Simulation summary

* Ca2HfGeO6 [Fm-3m]: MACE-MPA-0 (machine-learned potential) shear modulus (Hill average) 65.02 GPa, Young's modulus (Hill average) 173.2 GPa, elastic constant C11 315.1 GPa, elastic constant C12 99.34 GPa, elastic constant C44 45.75 GPa, highest zone-centre vibration of the computed cell 845.5 cm⁻¹